Computed values

r2SCAN meta-GGA gives Ga$_{2}$BiSb (P-4m2) (superlattice period 2 + 2) a density of 6.417 g cm⁻³, an average nearest-neighbour interatomic distance of 2.696 Å, an a of 4.420 Å, a unit-cell parameter c of 12.46 Å, a Sb–neighbour distance averaged over the 4 closest atoms of 2.677 Å and a Bi–neighbour distance averaged over the 4 closest atoms of 2.731 Å. r2SCAN meta-GGA gives Pt$_{2}$Al (I4/mmm) a density of 15.84 g cm⁻³, an average nearest-neighbour interatomic distance of 2.585 Å, an a of 2.847 Å, a unit-cell parameter c of 10.80 Å and a Pt–neighbour distance averaged over the 14 closest atoms of 2.896 Å. r2SCAN meta-GGA gives Ti$_{3}$Te$_{2}$Se (R32) a density of 6.629 g cm⁻³, an average nearest-neighbour interatomic distance of 2.713 Å, an a of 6.229 Å, a unit-cell parameter c of 10.69 Å and a Ti–neighbour distance averaged over the 6 closest atoms of 2.737 Å. HSE06 hybrid DFT predicts that wurtzite-derived Mg$_{2}$SbN$_{3}$ has a density of 4.374 g cm⁻³, an average nearest-neighbour interatomic distance of 2.002 Å, an a of 10.25 Å, a b lattice parameter of 5.891 Å, a unit-cell parameter c of 5.341 Å and a Mg–neighbour distance averaged over the 4 closest atoms of 2.099 Å. DFT (PBEsol) predicts that Fe$_{4}$Co$_{2}$MnNi (Pmmm) (superlattice period 1 + 1) (remark: doubtful) has a density of 8.912 g cm⁻³, an average nearest-neighbour interatomic distance of 2.455 Å, an a of 2.460 Å, a b lattice parameter of 3.486 Å, a unit-cell parameter c of 9.884 Å and a Ni–neighbour distance averaged over the 12 closest atoms of 2.475 Å. r2SCAN meta-GGA predicts that HfTiNb$_{4}$ (C2/m) (superlattice period 2 + 2) has a density of 8.946 g cm⁻³, an average nearest-neighbour interatomic distance of 2.751 Å, an a of 13.53 Å, a b lattice parameter of 3.363 Å, a unit-cell parameter c of 9.756 Å and a β angle of the conventional unit cell of 90.16 degrees. HSE06 hybrid DFT predicts that Rb$_{2}$ZrI$_{3}$Br$_{3}$ (R3m) (superlattice period 1 + 1) has a density of 3.934 g cm⁻³, an average nearest-neighbour interatomic distance of 3.000 Å, an a of 8.135 Å, a unit-cell parameter c of 19.50 Å, a mean nearest-neighbour distance of I of 2.878 Å and a mean nearest-neighbour distance of Br of 2.606 Å. r2SCAN meta-GGA predicts that La$_{2}$CoNiCu$_{2}$Si$_{4}$ (P2$_{1}$/m) (superlattice period 2 + 2) has a density of 6.407 g cm⁻³, an average nearest-neighbour interatomic distance of 2.517 Å, an a of 8.236 Å, a b lattice parameter of 4.114 Å, a unit-cell parameter c of 9.713 Å and a β angle of the conventional unit cell of 90.04 degrees. DFT (PBEsol) gives FeMoCoPt (P4/nmm) (superlattice period 1 + 1) a density of 13.02 g cm⁻³, an average nearest-neighbour interatomic distance of 2.592 Å, an a of 3.730 Å, a unit-cell parameter c of 7.441 Å, a Fe–neighbour distance averaged over the 12 closest atoms of 2.600 Å and a Mo–neighbour distance averaged over the 12 closest atoms of 2.671 Å. r2SCAN meta-GGA gives FrCdAs (P-6m2) a density of 6.251 g cm⁻³, an average nearest-neighbour interatomic distance of 3.096 Å, an a of 4.582 Å, a unit-cell parameter c of 5.995 Å and a Cd–neighbour distance averaged over the 3 closest atoms of 2.645 Å. r2SCAN meta-GGA predicts that AgHgAlGaO$_{4}$ (P3m1) (superlattice period 1 + 1) has a density of 8.041 g cm⁻³, an average nearest-neighbour interatomic distance of 2.030 Å, an a of 2.942 Å, a unit-cell parameter c of 12.92 Å, an Al–neighbour distance averaged over the 6 closest atoms of 1.940 Å and a Ga–neighbour distance averaged over the 6 closest atoms of 1.983 Å. DFT (PBEsol) gives L10 CoNi (superlattice period 1 + 1) a density of 9.421 g cm⁻³, an average nearest-neighbour interatomic distance of 2.422 Å, an a of 2.422 Å, a unit-cell parameter c of 3.536 Å, a Ni–neighbour distance averaged over the 12 closest atoms of 2.448 Å and a Co–neighbour distance averaged over the 12 closest atoms of 2.448 Å. r2SCAN meta-GGA gives WC2 (R-3m) a density of 13.46 g cm⁻³, an average nearest-neighbour interatomic distance of 1.881 Å, an a of 2.727 Å, a unit-cell parameter c of 11.95 Å and a C–neighbour distance averaged over the 3 closest atoms of 1.679 Å. r2SCAN meta-GGA predicts that SnGeSe$_{4}$ (I-4) (superlattice period 1 + 1) has a density of 4.630 g cm⁻³, an average nearest-neighbour interatomic distance of 2.397 Å, an a of 6.044 Å, a unit-cell parameter c of 9.959 Å, a Ge–neighbour distance averaged over the 4 closest atoms of 2.366 Å and a Sn–neighbour distance averaged over the 4 closest atoms of 2.557 Å. r2SCAN meta-GGA predicts that La$_{2}$Pd$_{4}$Sb$_{2}$AsP (P2$_{1}$/m) (superlattice period 2 + 2) has a density of 8.351 g cm⁻³, an average nearest-neighbour interatomic distance of 2.689 Å, an a of 9.129 Å, a b lattice parameter of 4.563 Å, a unit-cell parameter c of 10.05 Å and a β angle of the conventional unit cell of 90.19 degrees. r2SCAN meta-GGA predicts that TaNi$_{3}$AlGa (Pmmm) (superlattice period 1 + 1) has a density of 10.01 g cm⁻³, an average nearest-neighbour interatomic distance of 2.491 Å, an a of 2.911 Å, a b lattice parameter of 5.583 Å, a unit-cell parameter c of 9.263 Å and an Al–neighbour distance averaged over the 8 closest atoms of 2.463 Å.